DFT results

According to PBEsol, KEuO2 [R-3m] has a Hubbard-I promotion energy of an f electron into empty conduction states of 7.5 eV.
At the PBEsol level, SmAu2In [Fm-3m] shows a Hubbard-I promotion energy of an f electron into empty conduction states of 5.6 eV.
At the PBEsol level, EuScO3 [Pnma] shows a Hubbard-I promotion energy of an f electron into empty conduction states of 8.5 eV.